With HSE06 ΔSCF on r²SCAN geometries, we obtain for Co on Mg's site in MgO in Fm-3m (charge +1, atom: Mg with 6 O at 2.08 to 2.25 Å, 4.2 Å from the defect) (remark: such values missed their lab check, which had only other elements; the ground state's spin is unsure; the frozen core may make Mg's shifts 10 to 20% too large) a Mg 2p core-level binding energy shift from the defect-free crystal of 0.47 eV.